Computed values

With HSE, we obtain for ZnHgIn2F10 in P-1 (remark: doubtful: the cell and its end members may not have kept one structure) an energy of mixing ΔE_mix (reference states: ZnInF₅ and HgInF₅, both in space group C2/c) of 10.03 meV atom⁻¹.